[ωB97M-V/SMD//B3LYP-D4] second intermediate in the aqueous cleavage of the Sc-O bond of Sc(OH)2(H2O)-OSi(OH)3 (a cluster model of a silicate of Sc) by H3PO4, 3 further explicit waters, etchant at 1 mol/L, a path on which the metal first binds the new group; at this point: with the bond whole and a new group other than water on the metal: Sc-O Wiberg bond order (bond to the leaving group) = 0.24, intrinsic atomic orbital charge on the central Sc = 1.36 e, intrinsic atomic orbital charge on the leaving O = -0.88 e
[ωB97M-V/SMD//B3LYP-D4] ScCl2(H2O)-OSc(OH)2(H2O) + H2O2 in water, first intermediate of Sc-O bond cleavage without O-O scission of H2O2 (cluster model of Sc2O3), 3 further explicit waters, etchant at 1 mol/L, a path on which the metal first binds the new group; at this point: with the bond whole and a new group other than water on the metal: Sc-O Wiberg bond order (bond to the leaving group) = 0.52, intrinsic atomic orbital charge on the central Sc = 1.15 e, intrinsic atomic orbital charge on the leaving O = -0.81 e